DFT results

Q: What does HSE06 give for a Hf atom occupying a Nb lattice site (HfNb) in B-niobium(V) oxide?
A: The Δr(Hf) from the lattice site, q = +1 is 0.15 Å.